First-principles data

According to PBEsol, GeTiO4 (C2) (on the lattice of GeSiO4) (remark: doubtful) has a mean NN distance of 1.752 angstrom.
According to r2SCAN, KC2N2I (C2/m) (+2% uniaxial strain along [010], other dimensions held) has a mean NN distance of 1.635 angstrom, a min. K–1NN distance of 2.854 angstrom and a maximum distance from K to its first-shell neighbors of 2.933 angstrom.
According to rev-vdW-DF2, H2MnO2 (C2/m) (-3% biaxial strain in the (001) plane, other dimensions held) has a mean NN distance of 1.216 angstrom, a min. H–1NN distance of 0.980 angstrom and a maximum distance from H to its first-shell neighbors of 0.980 angstrom.
According to r2SCAN+D3(BJ), Ca3Fe2O5Br2 (I4/mmm) (-4.5% biaxial strain in the (001) plane, other dimensions held) has a mean NN distance of 2.190 angstrom, a min. O–1NN distance of 1.856 angstrom and a maximum distance from O to its first-shell neighbors of 1.922 angstrom.